Simulation summary

r2SCAN predicts that body-centered cubic Mo has a formation energy per atom of 0.00 eV/atom.